HfMoN2F2 in P-4m2, on the lattice of HfZrN2F2
functional: DFT-PBEsol
largest local spin magnetic moment μ_spin: 1.619 μB

tetragonal FeMn in P4/mmm, No. 123, (100) biaxial strain, ε = -3%
functional: MEAM (force field)
lowest zone-center optical phonon frequency (negative if imaginary): 140.9 cm-1

HgCdSeTe in R3m
functional: MACE-MPA-0 (machine-learned potential)
lowest zone-center optical phonon frequency (negative if imaginary): 29.39 cm-1

rhombohedral ZnCdSe2 in R3m, No. 160
functional: DFT-PBEsol
density ρ: 5.513 g cm⁻³
average distance from each atom to its closest neighbor: 2.492 Å
cell length a: 4.137 Å
length of lattice vector c: 20.47 Å
avg. NN distance at the Se site (4 neighbors): 2.545 Å